First-principles data

PaZrTc2 [P21/m] by r²SCAN => net moment 0.00 μB/atom